Computed values

ordered CuIn0.5Ga0.5Se2 [Aem2] by AM05 (remark: doubtful: it includes the strain energy of another functional's geometry) -> energy difference ΔE with respect to the I-4 ordered configuration 30.04 meV atom⁻¹